Within HSE06, CuAsS$_2$ [Pnma] (on the lattice of CuSbS2) is found to have a calculated minimum direct band gap of 0.602 eV.
VCoGa2 [P4/mmm] was studied in OFR2, where its density of states within about 0.2 eV of the Fermi energy equals 0.591 states/eV per atom and its average band velocity magnitude at E$_F$ equals 3.081 10⁵ m/s.
Within r²SCAN, Sc$_3$SiC [Pm$\bar{3}$m] is found to have an enthalpy of formation of -0.82 eV per atom.
PdAgZnIn [F$\bar{4}$3m] was studied in HSE12, where its volume equals 16.8 Å³/atom.
Within LDA, Cs$_2$LiInCl$_6$ [P$\bar{3}$m1] (-0.75% uniaxial strain along [1-100]) is found to have a calculated minimum direct band gap of 3.419 eV.
Within GGA-PBEsol, Ca$_4$Mg [I4/m] is found to have a calculated VBM–CBM gap of 0.00 eV.
Within HSE06, Ga4Al3Sb7 [R3m] is found to have a calculated minimum direct band gap of 1.089 eV.
Within MS2, Ba$_4$TeSeH$_4$ [Cmmm] (remark: doubtful) is found to have a directionally averaged hole effective mass (harmonic mean) of 1.016 m_e.
Within r²SCAN+rVV10, columbium carbide (NbC) [Pm$\bar{3}$m] is found to have a density of states within about 0.2 eV of the Fermi energy of 1.006 states/eV per atom.
Within r²SCAN, K3RbSr4Bi4 [I4mm] is found to have an electron effective mass of 0.19 m_e.
MnFeNi$_4$Cu$_2$N$_2$ [I4/mmm] was studied in GGA-PBEsol (remark: not the ground state), where its magnetic moment equals 0.58 Bohr magnetons per atom.
Cd$_3$STe$_2$ [Imm2] (-2% biaxial strain in the (001) plane) was studied in GGA-PBEsol, where its volume equals 30.4 Å³/atom.